When Cl substituting for S in UOS (P4/nmm) (1 in 8) is calculated with PBEsol, the substitution energy is 0.02 eV.